formula	symmetry	system	method	remark	result
Sr₄GaRuO₈	Cmmm, #65	-	DFT (r2SCAN)	-	shortest Ru–O distance 1.93 Å; shortest Ga–O distance 1.96 Å; shortest Sr–O distance 2.45 Å
O3-type NaCrS2	R-3m	at 600 K	DFT (r2SCAN)	-	cubic-to-harmonic force ratio in percent at classical thermal displacements 24; percent 4-phonon contribution to τ⁻¹ of heat-carrying phonons 22; 100 × κC/(κP + κC) 6
In₂Te₃	Cc, #9	-	r2SCAN and r2SCAN+rVV10	signs depend on the cell's orientation	linear electrooptic coefficient r33 (ionic term) 9.06 pm/V; linear electrooptic coefficient r13 (ionic term) -5.60 pm/V; linear electrooptic coefficient r11 (ionic term) 2.79 pm/V; linear electrooptic coefficient r51 (ionic term) -0.84 pm/V; linear electrooptic coefficient r53 (ionic term) 1.48 pm/V; linear electrooptic coefficient r23 (ionic term) -1.27 pm/V
KSb₄F₁₃	I4̄, #82	-	DFT (r2SCAN)	-	longitudinal piezoelectric e constant maximised over direction 0.34 C m⁻²; maximum d33 over all directions 17.1 pC/N; largest shear component of the piezoelectric strain tensor 47.6 pC/N; unsigned hydrostatic piezo coefficient dh 0.0 pC/N; max. longitudinal piezo voltage constant g 116 mV m/N; square of the maximum thickness-mode electromechanical coupling factor 2.1 %
CsOH	Pnma, #62	-	DFT (r2SCAN)	-	highest polar LO phonon frequency 3631 cm⁻¹
Y3GaO6	Cmc21	-	hybrid DFT (HSE06)	-	ε_inf 3.65; refractive index 1.91; optical anisotropy Δn 0.036; normal-incidence reflectance below the band gap 0.098; clamped-ion polarisability 14.9 Å³ per formula unit
Sr₂MgBiP	Cmc2₁, #36	-	r2SCAN and r2SCAN+rVV10	-	largest linear electro-optic coefficient 2.55 pm/V; (n³r)_max 63.9 pm/V; highest n³r normalized by the relative permittivity in the field direction 3.97 pm/V
HgPdP₂O₇	C2/c, #15	hole transport	r2SCAN with spin–orbit coupling	The undoped crystal's own electrons and holes change the coefficient by 10 μV/K or more up to 10¹⁸ per cm³ at 900 K, and the second set's often at heavier doping and lower temperature too. Those values hang on the gap, and on giving electrons and holes the same relaxation time. r2SCAN usually makes a gap too narrow. HSE06 gives these bands a gap of 3.38 eV; The holes are so heavy that they may hop rather than move in bands, which the calculation assumes	Seebeck coefficient S at T = 600 K and doping concentration 1e+18 cm⁻³ 811 μV K⁻¹; Seebeck coefficient S at T = 600 K and doping concentration 1e+19 cm⁻³ 612 μV K⁻¹; Seebeck coefficient S at T = 600 K and doping concentration 1e+20 cm⁻³ 414 μV K⁻¹; Seebeck coefficient S at T = 600 K and doping concentration 1e+21 cm⁻³ 212 μV K⁻¹
Ba2ZnSi2O7	C2/c	at 300 K	DFT (r2SCAN)	-	upper cut-off frequency enclosing 50% of the integrated spectral thermal conductivity κ(ω) 48 cm⁻¹; upper cut-off frequency enclosing 90% of the integrated spectral thermal conductivity κ(ω) 147 cm⁻¹
Mg₃CdTe₄	P4̄3m, #215	-	r2SCAN+rVV10	without LO-TO splitting	highest Γ-point phonon frequency 273 cm⁻¹
V₃GeC	Cmcm, #63	-	DFT (r2SCAN)	-	1D u_rms(V) at 0 K 0.039 Å; 1D u_rms(Ge) at 0 K 0.036 Å; 1D u_rms(C) at 0 K 0.051 Å
ScWN3	R3c	-	DFT (r2SCAN)	-	εs 67.4
Sr₂SnS₄	Ama2, #40	-	r2SCAN+rVV10 and r2SCAN	-	longitudinal piezoelectric e constant maximised over direction 0.49 C m⁻²; maximum d33 over all directions 15.4 pC/N; largest shear component of the piezoelectric strain tensor 33.0 pC/N; unsigned hydrostatic piezo coefficient dh 1.4 pC/N; max. longitudinal piezo voltage constant g 145 mV m/N; square of the maximum thickness-mode electromechanical coupling factor 3.9 %
Mg₃Zr₁₂Zn	P4/mmm, #123	-	DFT (r2SCAN)	-	ħω_max 33 meV
YCuOSe	P4/nmm, #129	-	r2SCAN with spin–orbit coupling	-	intrinsic thermopower at 900 K -595 μV K⁻¹
Cr₅Ge₃	I4/mcm, #140	at 300 K	DFT (r2SCAN)	-	cubic-to-harmonic force ratio in percent at classical thermal displacements 20; percent 4-phonon contribution to τ⁻¹ of heat-carrying phonons 10; 100 × κC/(κP + κC) 20
IrAsS	Pca2₁, #29	at 600 K	DFT (r2SCAN)	-	median mean free path of heat-carrying phonons 89 nm; median speed of heat-carrying phonons 3.1 km s⁻¹; median phonon scattering time for heat-carrying modes 27 ps
LaAl(PO₄)₂	P3̄, #147	-	DFT (r2SCAN)	-	rms displacement of O along c at 298 K 0.090 Å; rms vibrational amplitude of oxygen in a direction perpendicular to c at 298 K 0.089 Å
Ca₂PdF₆	Cmce, #64	hole transport	r2SCAN with spin–orbit coupling	The undoped crystal's own electrons and holes change the coefficient by 10 μV/K or more up to 10¹⁸ per cm³ at 900 K, and the second set's often at heavier doping and lower temperature too. Those values hang on the gap, and on giving electrons and holes the same relaxation time. r2SCAN usually makes a gap too narrow. HSE06 gives these bands a gap of 3.76 eV; The holes are so heavy that they may hop rather than move in bands, which the calculation assumes	Seebeck coefficient S at T = 900 K and doping concentration 1e+18 cm⁻³ 709 μV K⁻¹; Seebeck coefficient S at T = 900 K and doping concentration 1e+19 cm⁻³ 636 μV K⁻¹; Seebeck coefficient S at T = 900 K and doping concentration 1e+20 cm⁻³ 439 μV K⁻¹; Seebeck coefficient S at T = 900 K and doping concentration 1e+21 cm⁻³ 236 μV K⁻¹
half-Heusler HfPdSn	-	at 600 K	DFT (r2SCAN)	-	cubic-to-harmonic force ratio in percent at classical thermal displacements 19; percent 4-phonon contribution to τ⁻¹ of heat-carrying phonons 9; 100 × κC/(κP + κC) 1
Li3Ag2Ge3	Pn-3m	electrons	HSE06 with spin–orbit coupling	-	Seebeck coefficient S at T = 600 K and doping concentration 1e+18 cm⁻³ -18 μV K⁻¹; Seebeck coefficient S at T = 600 K and doping concentration 1e+19 cm⁻³ -18 μV K⁻¹; Seebeck coefficient S at T = 600 K and doping concentration 1e+20 cm⁻³ -20 μV K⁻¹; Seebeck coefficient S at T = 600 K and doping concentration 1e+21 cm⁻³ -30 μV K⁻¹
Y3FeO6	Cmc21	at 600 K	r2SCAN+U	-	frequency at which the normalised accumulated lattice thermal conductivity for 100 nm crystallites reaches 50% 72 cm⁻¹; frequency at which the normalised accumulated lattice thermal conductivity for 100 nm crystallites reaches 90% 235 cm⁻¹
Mg₂NiF₆	P4₂/mnm, #136	at 300 K	r2SCAN+U	-	frequency at which the normalised accumulated lattice thermal conductivity for 100 nm crystallites reaches 50% 123 cm⁻¹; frequency at which the normalised accumulated lattice thermal conductivity for 100 nm crystallites reaches 90% 276 cm⁻¹
SrCa3S4	Cmmm	at 600 K	DFT (r2SCAN)	-	κL along a in a single 100 nm grain 3.2 W m-1 K-1; intragrain lattice thermal conductivity along b for a grain size of 100 nm 2.8 W m-1 K-1; κL along c in a single 100 nm grain 3.7 W m-1 K-1
Sc₄SbS₂	Cmcm, #63	-	PBEsol with spin–orbit coupling	-	ħω_max 50 meV
LiMnFeO₄	Imma, #74	at 300 K	r2SCAN+U	-	κL along a in a single 100 nm grain 11 W m-1 K-1; intragrain lattice thermal conductivity along b for a grain size of 100 nm 9.2 W m-1 K-1; κL along c in a single 100 nm grain 8.9 W m-1 K-1
La₂OTe₂	Ibam, #72	hole transport	r2SCAN with spin–orbit coupling	The undoped crystal's own electrons and holes change the coefficient by 10 μV/K or more up to 10¹⁸ per cm³ at 600 K and up to 10¹⁹ at 900 K, and the second set's often at heavier doping and lower temperature too. Those values, of which some even have their sign reversed, hang on the gap, and on giving electrons and holes the same relaxation time. r2SCAN usually makes a gap too narrow. HSE06 gives these bands a gap of 0.59 eV	max. power factor/τ (T = 300 K) 3.0 ×10¹⁰ W/(m K² s); max. power factor/τ (T = 600 K) 9.2 ×10¹⁰ W/(m K² s); max. power factor/τ (T = 900 K) 17 ×10¹⁰ W/(m K² s)
SrLaZnRuO6	Pc	at 300 K	DFT (r2SCAN)	-	frequency at which the normalised accumulated lattice thermal conductivity for 100 nm crystallites reaches 50% 61 cm⁻¹; frequency at which the normalised accumulated lattice thermal conductivity for 100 nm crystallites reaches 90% 218 cm⁻¹
Ir₃S₈	R3̄, #148	-	DFT (r2SCAN)	-	1D u_rms(Ir) at 298 K 0.053 Å; 1D u_rms(S) at 298 K 0.065 Å
Sr₃GeO₅	P4/ncc, #130	at 600 K	DFT (r2SCAN)	-	upper cut-off frequency enclosing 50% of the integrated spectral thermal conductivity κ(ω) 55 cm⁻¹; upper cut-off frequency enclosing 90% of the integrated spectral thermal conductivity κ(ω) 172 cm⁻¹
SrAlO(BO₃)	Pccn, #56	-	hybrid DFT (HSE06)	-	ε_inf 2.60; refractive index 1.61; optical anisotropy Δn 0.030; normal-incidence reflectance below the band gap 0.055; clamped-ion polarisability 7.63 Å³ per formula unit
Li5NBr2	Immm	-	DFT (r2SCAN)	-	average on-site force constant of Li 59 N/m; average on-site force constant of N 183 N/m; average on-site force constant of Br 40 N/m